PBEsol on HSE06 geometries gives the Sc_Hf-W_Hf associate in ordered Hf₀.₅Zr₀.₅O₂ (Pc) (polar orthorhombic phase, Hf and Zr in alternate (001) planes, charge 0, spin 1/2, about C1 symmetry, nucleus: O with 1 W at 1.94 Å, 1 Hf at 2.23 Å and 1 Zr at 2.23 Å, 1.94 Å from the atom with the most spin) a ¹⁷O hyperfine coupling (A_xx + A_yy + A_zz)/3 of 2.08 MHz, an anisotropic part b of the ¹⁷O hyperfine interaction (A∥ = a_iso + 2b) of -8.49 MHz, a ¹⁷O quadrupolar coupling constant C_Q of 3.44 MHz and a Voronoi atomic spin population ρ of 0.065 electrons.
TASK on r2SCAN geometries gives InGaZnO4 (R3m) with P on 11.1% of the Ga sites (1.4×10²¹ cm⁻³) (crystal with Ga and Zn in separate layers, periodic array of neutral dopants, at the undoped r2SCAN lattice, site symmetry m, no spin-orbit coupling) (remark: not checked against measurements; another form is close in energy, and other methods may prefer it) a Fermi energy measured from the bottom of the conduction band of 1.793 eV.
r2SCAN meta-GGA predicts that Sᵢ in ditantalum nitride (P3̄1m) (lowest-energy site, S kicks out N and occupies its site, S coordinated by 6 Ta and 1 N, host N displaced off-lattice) has a lowest of the three local vibrational mode energies of S (host atoms fixed) of 55 meV, a second-lowest of the three local vibrational mode energies of S (host atoms fixed) of 55 meV and a highest S vibrational frequency ħω in the rigid-lattice approximation of 58 meV.
r2SCAN meta-GGA predicts that Cu diffusion along the symmetrical [11̄0] tilt boundary (Σ = 3, (112) boundary plane) in face-centred cubic Ir (remark: this method missed its lab check) has a relative stability of substitutional Cu (energy above the lowest-energy Cu state there) of 0.00 eV, a relative stability of the Cu_Ir–V_Ir pair (energy above the most stable Cu state there) of 1.48 eV and an energy difference between the Cu interstitial or interstitialcy and the most stable state of Cu there of 2.41 eV.
optB88-vdW//rev-vdW-DF2 predicts that adsorbed CO on the mixed Al/Co-terminated (110) surface of CoAl with a CO precoverage of 6.6 per nm² (surface cell area 0.91 nm²) (remark: the same calculation in rev-vdW-DF2 missed its lab check on clean surfaces) has a surface binding energy of the adsorbate, E_b (negative if bound) of -1.66 eV and a shift in adsorption energy vs. the clean surface (positive if weaker) of 0.57 eV.
HSE06 hybrid DFT gives Be_Si in 3C-silicon carbide (F4̄3m) (3C polytype, charge 0, spin 1, about C2v symmetry, nucleus: C with 4 Si at 1.89 to 1.90 Å, 3.0 Å from the atom with the most spin, mean of 2 alike) an isotropic ¹³C hyperfine coupling constant of 5.52 MHz, a dipolar part of the ¹³C hyperfine interaction, (A∥ − A_iso)/2 of 2.74 MHz, a Voronoi atomic spin population ρ of 0.049 electrons, a spin-up minus spin-down s occupation in the atom's PAW sphere of 0.003 electrons and a PAW-sphere p spin population of the atom of 0.029 electrons.
RPBE//rev-vdW-DF2 gives CHCHCCH* → C₂H₂* + CHC* on Hf/N-terminated HfN(100) (remark: not checked against measurements) a surface reaction energy ΔE, each adsorbate in its own cell of 0.55 eV.
HSE06 on r2SCAN geometries gives a Zn atom (bonded to 4 O at 1.87 to 2.10 Å) in amorphous In-Zn oxide (In:Zn = 1:3) (defect-free, quenched sample 6) (remark: such values missed their lab check; a learned potential made the glass) a C_Q (e²qQ/h) of ⁶⁷Zn of 30.9 MHz.
LAK on r2SCAN geometries gives a Zn atom (neighbours O at 2.03, 2.07, 2.19 and 2.21 Å; H at 1.65 Å; nearest metal Zn at 3.07 Å; 1.65 Å from the defect) at two interstitial H from a split H2 (charge 0; as one H on metal and a hydroxyl; the metals nearest to either H are Zn at 1.6 Å, Zn at 2.4 Å, In at 2.5 Å, Zn at 2.6 Å and In at 2.7 Å) in a-In-Zn-O (cation ratio In:Zn = 2:1) (remark: such values missed their lab check; a learned potential made the glass) a C_Q (e²qQ/h) of ⁶⁷Zn of 15.4 MHz and an electric field gradient asymmetry parameter of 0.78.
binary-encounter-Bethe (BEB) theory on G0W0 levels//ωB97X-D3(BJ) predicts that gaseous SbCl3(NMe3) (name: trichloro(trimethylamine)antimony) (remark: not checked against measurements) has an electron-impact ionization rate constant (Maxwellian EEDF, T_e = 2 eV) of 6.6e-16 m³/s, an electron-impact ionization rate constant (Maxwellian EEDF, T_e = 3 eV) of 5.6e-15 m³/s, an electron-impact ionization rate constant (Maxwellian EEDF, T_e = 5 eV) of 3.7e-14 m³/s and an electron-impact ionization rate constant (Maxwellian EEDF, T_e = 10 eV) of 1.9e-13 m³/s.
r2SCAN+rVV10 predicts that the etch step HF(g) → F (on 1 La) + H (on 1 OH), with the surface's La-O parted (HF splitting its H-F bond, starting over La and O) on hydroxylated hexagonal La2O3(0001), with 10.0 OH per nm² (1.20 nm² surface cell) (remark: not checked against measurements; other bonds change too; the surface has many forms, and lower ones may exist; the surface is metastable, as it has a lower form) has an E_product,min − E_reactants for the same dissociation, product bonding not necessarily as written of -1.89 eV.
HSE06 on r2SCAN geometries gives In2O3 (Ia-3) with Ce on 6.25% of the In sites (1.9×10²¹ cm⁻³) (periodic array of neutral dopants, site beside 6 O, at the undoped r2SCAN lattice, site symmetry 2, no spin-orbit coupling) (remark: not checked against measurements; another form is close in energy, and other methods may prefer it; dopant states pin the Fermi level, so the carrier count is an estimate) a M_tot per dopant of 1 μB, a magnetisation projected onto the Ce atom of 0.93 μB and a magnetic moment on the atoms neighboring Ce of -0.02 μB.
HISS gives an As vacancy near the interface of pseudomorphic Al₀.₂₅Ga₀.₇₅As on GaAs(001) (3.5 Å into the GaAs from interface 1, site bonded to 4 Ga) (remark: one site in one model; the defect moves or rebonds away from this site; not converged with the cell's size; the same calculation in HSE06 missed its lab check) an effective Hubbard correlation energy U of the defect at charge -1 of 0.34 eV and an effective Hubbard correlation energy U of the defect at charge -2 of -0.45 eV.
r2SCAN+rVV10 gives the reaction GeH3C4H9(g) → GeH2C4H9* + H* (dissociative adsorption) at neighbouring atoms of two dimers in one row (bare Si and bare Si) on otherwise H-covered Si(001)-2×1 (2.36 nm² cell) (remark: this method missed its lab check on barriers; the saddle may be that of another motion) an activation energy with respect to the adsorbed reactant of 0.11 eV, a relative energy of the transition state (zero = separated reactants) of -0.42 eV, a backward reaction barrier of 2.37 eV and an overall barrier height, largest energy difference between any state and a later, higher one of 0.11 eV.
HSE06 on r2SCAN geometries gives heavily sodium-doped ZnTe (F-43m, 1.1×10²¹ dopant atoms/cm³ on 6.25% of the zinc sites) (periodic doping, neutral charge state, lattice vectors held at pristine r2SCAN+rVV10 values, SOC off) (remark: not checked against measurements) a VBM energy of the doped crystal relative to the pristine VBM, after alignment at the host cores of 0.110 eV, a retained spectral weight at the valence band maximum (VBM) of 94 %, a projection of the VBM state onto Na of 0.1 %, a conduction-band shift ΔE_c relative to the undoped crystal, aligned at the host cores of 0.139 eV, a spectral weight retained by the conduction band edge of 89 % and a percentage contribution of sodium to the conduction band minimum (CBM) of 0.1 %.
HSE06 on r2SCAN geometries predicts that an O atom (bonded to 3 Ga; 2.78 Å from the defect) at an O vacancy with two H 4.2 and 7.2 Å away (charge +2; as one H on metal and a hydroxyl; the missing O was bonded to 3 Ga; the metals nearest to the vacant site are Ga at 1.9 Å, Ga at 2.2 Å, Ga at 2.3 Å, Ga at 3.0 Å and Ga at 3.0 Å) in a-In-Ga-O (cation ratio In:Ga = 1:5) (remark: such values missed their lab check; a learned potential made the glass) has an oxygen-17 quadrupolar coupling C_Q of 7.07 MHz.
r2SCAN+rVV10 gives the band of the bend of SiH bonded to four Mo (the higher in wavenumber of 2 such; one mode per cell) at the reacting site after the step SiH3* → SiH2* + H* (earlier: SiH4 dissociates at its bond to H) on clean Mo(110) (cell area 1.1 nm²) (remark: such values missed their lab check in r2SCAN+rVV10; the product may have lower forms) a harmonic normal-mode frequency of 599 cm⁻¹ and a harmonic frequency with H replaced by D of 440 cm⁻¹.
r2SCAN meta-GGA predicts that Os_Sc in AlSc (Pm3̄m) (remark: not checked against measurements) has a defect formation energy of dissolved Os, chemical potentials fixed by bulk Os and bulk Sc of 1.08 eV.
rev-vdW-DF2 gives subsurface interstitial O under the Si/Ti-terminated TiSi(210) surface (axes b < c < a, the most weakly bound atom of an adsorbed layer of 5.1 O atoms/nm² (5 per cell), with the others left on the surface, most stable site 2.15 to 4.3 Å deep) a z(O) − z(top atoms of clean surface) of -4.08 Å, a nearest O–Ti separation of 1.98 Å, a nearest O–Si separation of 2.38 Å, a shortest distance from this oxygen atom to another oxygen atom of the layer of 4.85 Å and a net Bader charge of O of -1.30 e.
HSE06 on r2SCAN+rVV10 geometries gives hexagonal 2H-WS₂ (P63/mmc) with S sites 2.08% occupied by Si (7.7×10²⁰ dopants/cm³) (layered bulk, neutral dopants in a periodic supercell, undoped r2SCAN+rVV10 lattice parameters, without SOC) (remark: not checked against measurements) an E_C at 0.25 of K→H minus E_CBM (undoped host) of 0.122 eV and a variation with doping of E_c − E_CBM for the valley at 0.25 of the way from K to H of 0.024 eV.
DD-PBE0 on HSE06 geometries gives Zn_Ge in rutile germanium dioxide (charge -1, spin 1/2, about D2h symmetry, nucleus: O with 3 Ge at 1.87 to 1.91 Å, 4.43 Å from the atom with the most spin, mean of 8 alike) a ¹⁷O hyperfine coupling (A_xx + A_yy + A_zz)/3 of -1.43 MHz, an anisotropic part b of the ¹⁷O hyperfine interaction (A∥ = a_iso + 2b) of -2.38 MHz, a ¹⁷O quadrupolar coupling constant C_Q of 7.89 MHz and a Voronoi atomic spin population ρ of 0.012 electrons.
DLPNO-CCSD(T)/CBS//B3LYP-D4 plus ωB97M-V/SMD solvation gives the aqueous cleavage of the Si-H bond of SiH2(CH3)-H (a cluster model of hydrogen-rich SiC or SiCO) by OH⁻ (3 further explicit waters, etchant at 1 mol/L, associative path) (remark: this method missed its lab check; the change with temperature is unreliable) a log10 of the per-bond transition state theory rate in s⁻¹ at 80 °C in 1 M etchant of 0.9.
DD-RSH-CAM predicts that Li on Si's site in β-Si3N4 (P63/m) has a Li–N nearest-neighbour bond length for charge +1 of 1.88 Å and a Li off-site displacement, q = +1 of 0.02 Å.
rev-vdW-DF2 gives atomic I adsorbed on Ni/Si-terminated NiSi(111) precovered with 2.6 PF3 per nm² (1.16 nm² cell) (remark: this method missed its lab check on clean surfaces) a surface binding energy of the adsorbate, E_b (negative if bound) of -2.77 eV and a shift in adsorption energy vs. the clean surface (positive if weaker) of 0.03 eV.
ωB97M-V//ωB97X-D3(BJ) gives the gas-phase conversion of RhHCl₂ to RhH₂Cl via protonolysis by H₂ with release of HCl (remark: this method missed its lab check on transition metals' reaction enthalpies) a ΔH of reaction at 298 K of 10.2 kJ mol⁻¹, a reaction Gibbs energy Δ_rG at 100 °C and 1 bar of 6.2 kJ mol⁻¹, a reaction Gibbs energy Δ_rG at 200 °C and 1 bar of 4.9 kJ mol⁻¹, a reaction Gibbs energy Δ_rG at 300 °C and 1 bar of 3.8 kJ mol⁻¹ and a reaction Gibbs energy Δ_rG at 400 °C and 1 bar of 2.8 kJ mol⁻¹.
harmonic transition-state theory on RPBE//rev-vdW-DF2 predicts that AlH(CH₃)(ads) → AlH(ads) + CH₃(ads) on Al-terminated ZrAl3-type ZrAl₃(110) has a log10 k_fwd (s⁻¹) at 200 °C of 5.9, a log10 k_fwd (s⁻¹) at 300 °C of 7.1, a log10 k_fwd (s⁻¹) at 400 °C of 7.9 and a 300 °C reverse rate constant per site at unit coverages, log10(k/s⁻¹) of 10.1.
rev-vdW-DF2 gives HfCl₄* + SiI₃* → HfCl₃* + SiClI₃* over Si-terminated HfSi(210), with the axes ordered b < c < a (remark: this method puts whole depositions too far uphill; an adsorbate has partly split; a pose with a barely broken bond is lower) a surface reaction energy ΔE, each adsorbate in its own cell of 0.72 eV.
HSE06-D3(BJ)//r2SCAN+rVV10 gives the etch step (*N)(*O)2SiF + HCl(g) → (*O)2SiClF···*NH (HCl adding across the Si-N back bond) on amorphous Si₂N₂O surface with 1.7 NH₂/nm², 3.4 OH/nm² and 3.4 NH/nm² (at the Si that starts bonded to F at 1.59, O at 1.62, O at 1.62 and N at 1.70 Å, 1.18 nm² cell) (remark: one patch of a glass that a learned potential made; one site of one small amorphous model; the surface is metastable, as it has a lower form) a theoretical pre-reaction bandgap of the thin slab with surface states of 5.27 eV, a pre-reaction highest occupied energy level of the slab with respect to vacuum of -6.69 eV and a slab LUMO energy vs. vacuum before the reaction step of -1.42 eV.
PBE0-D3(BJ) on r2SCAN+rVV10 geometries gives the reaction Zn-O + H2 → Zn-H + H-O of one molecule with one Zn-O bond in a-ZnSnO₃ (at one 1.88 Å bond selected for low product energy, attacked Zn coordinated by 4 O, leaving O by 3 Zn, Zn–O–Zn angles of 97° and 101° to the breaking bond) (remark: a learned potential made the glass) a theoretical gamma-point energy gap of the simulation cell before exposure to the molecule of 3.16 eV.
HSE06 on r2SCAN geometries gives a Zn atom (bonded to 4 O; 3.51 Å from the defect) at an O vacancy holding two H (charge 0; as two H on metals; the missing O was bonded to 4 Zn; nearest metals Zn at 1.6 Å, Zn at 2.1 Å, Zn at 2.1 Å, Zn at 2.7 Å and Zn at 3.5 Å) in a-Ga-Zn-O (cation ratio Ga:Zn = 1:5) (remark: such values missed their lab check; a learned potential made the glass; includes a lasting rearrangement of the glass) a C_Q (e²qQ/h) of ⁶⁷Zn of 18.7 MHz.
r2SCAN+rVV10 gives a surface O atom (bonded to 2 Hf, and to Si of the adsorbate; 0.2 Å below the adsorbate-free surface's top heavy atom; one of 2 alike) beside intact adsorbed SiCl4 on clean m-HfO₂(001) (coverage 0.95 × 10¹⁴ cm⁻²) (remark: the surface is metastable, as it has a lower form; at best metastable, as a reacted form is lower) a shortest O–Hf bond length of 2.12 Å, an O-Hf bond length (max) of 2.41 Å and an O–Si bond length to the adsorbate of 1.79 Å.
PBE0-D3(BJ)//ωB97X-D3(BJ) predicts that the gas-phase dissociative ionization e⁻ + Hf(OMe)3(OSiMe3) → Hf(OMe)2(OSiMe3)⁺ (rearranged) + OCH3 + 2 e⁻ (remark: not checked against measurements) has a reaction threshold energy from thermochemistry at 0 K of 10.51 eV.